First-principles data

Zr2Pt2AlBi (I-42d), (110)-oriented surface, 4.5 Å slab | optB88-vdW | workfunction 3.7 eV
LaAg$_{2}$Al$_{2}$ intermetallic (No. 129), (100) surface plane, t$_{film}$ = 11.0 Å | HSEsol | calculated E$_{gap}$ 0.0 eV
calcium scandium aluminum selenide (Ca$_{2}$Sc$_{2}$AlSe$_{6}$) (No. 12) | r2SCAN+D3(BJ)-ATM | atomic volume 24 A^3/atom
stannite Cu$_{2}$HgSiTe$_{4}$ (No. 121), point defect $\mathrm{Br_{Te}}$, 1 of 16 replaced | r²SCAN | lattice parameter along the a axis 6.251 Å | cell length c 11.70 Å | ⟨d⟩ from the doped site to its 4 NNs 3.085 Å | volume change per atom 1.963 %
chromium aluminum phosphide (Cr$_{6}$AlP) (No. 200), neutral point defect $\mathrm{Cr_{Al}}$, 32-atom supercell | LDA | DOS near E$_{F}$ (about ±0.4 eV) 0.799 states/eV per atom
silver fluoride (Ag$_{5}$F$_{6}$) (No. 12), (010) surface plane, t$_{film}$ = 14.6 Å | HSE06 | calculated E$_{gap}$ 0.0 eV
ZrNi$_{2}$Al$_{5}$ intermetallic (No. 139), point defect $\mathrm{Ti_{Zr}}$, 1 of 5 replaced | PBEsol | DOS near E$_{F}$ (about ±0.4 eV) 0.319 states/eV per atom
barium nickel oxide (Ba$_{3}$NiO$_{4}$) (No. 167) | HSE06 | calculated widest gap in the density of states around E$_{F}$ 3.529 eV | calculated energy separation between the highest filled and lowest empty states 3.529 eV | largest on-site spin moment 1.516 μ_B
AgF$_{2}$H (No. 166), (11-20) surface plane, t$_{film}$ = 7.4 Å | revTPSS | calculated direct gap E$_{g}$,dir 2.049 eV
V5CoPt4 (P4/mmm), (110) surface, 5.6 Å film | r²SCAN | workfunction 4.7 eV
MgHfNi$_{2}$Bi$_{2}$ intermetallic (No. 122), (110) surface plane, t$_{film}$ = 8.7 Å | PBEsol | γ$_{surf}$ 1.3 J/m2
PdGeBi (C2/m), (100) surface, 8.8 Å film | r²SCAN | γ$_{surf}$ 0.5 J/m2
LaY$_{3}$Hf$_{3}$ intermetallic (No. 38) | r²SCAN | formation enthalpy 0.2 eV per atom
InGa3Al2N6 (P3m1), Cd substituting for Ga (site 1 of 3), 1 in 12 | r²SCAN | lattice parameter along the a axis 3.224 Å | cell length c 15.86 Å | ⟨d⟩ from the doped site to its 4 NNs 2.172 Å | volume change per atom 1.315 %
Ti$_{2}$Ru$_{3}$Ga intermetallic (No. 164), neutral point defect $\mathrm{V_{Ru}}$ (next to 3 Ga and 5 Ti), relative to the pure elements, supercell of 36 atoms | SOGGA (remark: doubtful: it includes the strain energy of another functional's geometry) | E$_{f}$ 2.5 eV
Ga$_{2}$Se$_{2}$S$_{3}$ (No. 8) | HSE06 | atomic volume 24 A^3/atom
titanium tin sulfide (TiSn$_{2}$S$_{6}$), vanadium at the Sn position in a sheet, 12.5% V doping | N12-SX | IP 7.2 eV
Cu8Sn (I4/mmm), (100) surface, 7.8 Å film | r²SCAN | γ$_{surf}$ 1.5 J/m2
Mn10FeOs (P1) | r2SCAN+rVV10 (remark: doubtful: it includes the strain energy of another functional's geometry) | enthalpy of mixing ΔH$_{mix}$ from the Cm end members Mn$_{5}$Fe and Mn$_{5}$Os -5.338 meV per atom
ZrVAg intermetallic (No. 129), point defect $\mathrm{Nb_{V}}$, 1 of 8 replaced | r2SCAN+SOC (remark: doubtful: it includes the strain energy of another functional's geometry) | energy of substitution 0.1 eV
yttrium platinum nickel silicide (Y$_{2}$PtNi$_{3}$Si$_{4}$) (No. 115), neutral point defect $\mathrm{V_{Y}}$, 30-atom supercell | r²SCAN | DOS near E$_{F}$ (about ±0.4 eV) 0.466 states/eV per atom
Ga4AlAsSb4 (R3m), Ge substituting for Ga (site 4 of 4), 25% Ge | r²SCAN | lattice parameter along the a axis 4.358 Å | cell length c 51.92 Å | ⟨d⟩ from the doped site to its 4 NNs 2.670 Å | volume change per atom 2.523 %
WV3Se8 (Cm) | rev-vdW-DF2 | atomic volume 20 A^3/atom
copper mercury tin sulfide (Cu$_{2}$HgSnS$_{4}$) (No. 42) | r²SCAN | atomic volume 21 A^3/atom
H$_{2}$MnAsO$_{5}$ (No. 15), neutral point defect $\mathrm{V_{O}}$ (next to 1 As and 1 Mn), relative to the pure elements, supercell of 36 atoms | HSE06 (remark: not the ground state) | E$_{f}$ 2.7 eV
Mo$_{2}$STe$_{3}$ (No. 187), neutral point defect $\mathrm{Mo_{Te}}$ (site 3 of 3), relative to the pure elements, supercell of 36 atoms | vdW-DF2 (remark: doubtful: it includes the strain energy of another functional's geometry) | E$_{f}$ 2.5 eV
tungsten nickel boride (W$_{2}$NiB$_{2}$) (No. 71), point defect $\mathrm{Al_{B}}$, 1 of 14 replaced | HSE06 | DOS near E$_{F}$ (about ±0.4 eV) 0.232 states/eV per atom
mercury phosphide (HgP$_{2}$) (No. 96), point defect $\mathrm{Pb_{P}}$ (next to 2 P), 1 of 32 replaced | PET-MAD-S 1.6+D3(BJ) (machine-learned potential) | energy of substitution 1.0 eV
Li$_{2}$SO$_{4}$ (No. 63), neutral point defect $\mathrm{V_{S}}$, relative to the pure elements, supercell of 42 atoms | LDA (remark: doubtful: it includes the strain energy of another functional's geometry) | E$_{f}$ 8.6 eV
FeCo2Ni (R3m), (11-20) surface, 4.9 Å film | HSE06 (remark: doubtful: it includes the strain energy of another functional's geometry) | γ$_{surf}$ 1.9 J/m2
Fe2PtNi (I4/mmm) | PBEsol+SOC | DOS near E$_{F}$ (about ±0.2 eV) 0.661 states/eV per atom | largest on-site spin moment 2.748 μ_B | largest orbital moment magnitude on any atom 0.072 μ_B
ScMoO2 (R-3m) | r2SCAN+rVV10 | atomic volume 13 A^3/atom